r2SCAN+rVV10 shifted to the HSE06 gap run on Rb2DyHoTe4 in P2/m finished: refractive index n for 589 nm light polarised normal to (001) = 2.58, n (E ∥ a, λ = 589 nm) = 2.86, index of refraction along b at a wavelength of 589 nm = 2.86
r2SCAN+U+rVV10 shifted to the HSE06 gap run on MnFeCl5 in C2/c finished: index of refraction along b at a wavelength of 589 nm = 2.14, real part of the refractive index at 589 nm with the electric field 10° off the a axis = 2.24, refractive index at 589 nm nearly normal to the ab plane = 2.67
r2SCAN shifted to the HSE06 gap run on Li10AuN3 in P-6m2 finished: real part of the refractive index at 589 nm with the electric field perpendicular to c = 3.20, refractive index along the c axis at 589 nm = 2.66
r2SCAN shifted to the HSE06 gap run on Sr2CaV2O8 in R-3m finished: real part of the refractive index at 589 nm with the electric field perpendicular to c = 1.99, refractive index along the c axis at 589 nm = 2.02
r2SCAN+rVV10 shifted to the HSE06 gap run on Cs2AgNp3S8 in P1 finished: n (λ = 589 nm, E at 49° to b) = 2.18, real part of the refractive index at 589 nm with the electric field 37° off the a axis = 2.31, RI at 589 nm (39° from the c axis) = 2.27
r2SCAN+rVV10 shifted to the HSE06 gap run on Rb2Cd2Se2S in C2/m finished: RI at 589 nm (17° from the c axis) = 2.26, real part of the refractive index at 589 nm with the electric field 15° off the a axis = 2.39, index of refraction along b at a wavelength of 589 nm = 2.40
r2SCAN shifted to the HSE06 gap+SOC run on Tl3TaSeS3 in R3m finished: real part of the refractive index at 589 nm with the electric field perpendicular to c = 2.98, refractive index along the c axis at 589 nm = 3.03
r2SCAN+U shifted to the HSE06 gap run on NaMgUBr6 in P-31c finished: real part of the refractive index at 589 nm with the electric field perpendicular to c = 1.90, refractive index along the c axis at 589 nm = 1.85